DFT results

Crystal; Symmetry; System; Method; Valence band maximum below the vacuum level [eV]
iron trigallide; P42/mnm, #136; (100) surface plane, FeGa2 termination above FeGa2, from the bulk band edges; DFT-r2SCAN; 4.77
BiScO4; Cmmm; (311) surface, ending in O over O and BiSc, from the bulk band edges; DFT-HSE06; 7.30
Sr4IrO6; R-3c; (11-20) surface, ending in 2 Sr over 2 O, from the bulk band edges; DFT-r2SCAN; 2.39
NiV2O6·4H2O; C2/c, #15; (001) surface plane, H termination above O (out of VO2H2), O, VOH2 (out of VO2H2) and 2 O, from the bulk band edges; r²SCAN+U; 7.51
BaSr3O4; Cmmm; (201) surface, ending in BaSr3O4 over BaSr3O4, from the bulk band edges; DFT-HSE06; 4.27
barium dititanate; C2/m, #12; (100) surface plane, O termination above Ba, from the bulk band edges; DFT-r2SCAN; 6.12
SnTiO4; Cmmm, #65; (100) surface plane, O termination above TiSnO2, from the bulk band edges; DFT-r2SCAN; 8.47
Zn4O3S; I-42m, #121; (001) surface plane, half a layer of Zn termination above 2 O, from the bulk band edges; DFT-HSE06; 6.06
MgCd3Te4; Amm2; (010) surface, ending in half a plane of Cd2Te2 over MgCdTe2, from the bulk band edges; DFT-HSE06; 6.01
AlGaCu2Se4; I-4, #82; (101) surface plane, Cu termination above Se, Cu, Se and Ga, from the bulk band edges; DFT-HSE06; 5.64
C10H12FeN6O2PdS4; P-1, #2; (10-1) surface plane, H termination above CN (out of CHN), N, 2 H, half a layer of C, 2 C, half a layer of H, H, C, N, CH (out of CHN) and HS, from the bulk band edges; DFT-HSE06; 6.18
beta-beryllium oxide; -; (110) surface plane, half a layer of Be2O2 termination above Be, from the bulk band edges; DFT-r2SCAN; 7.53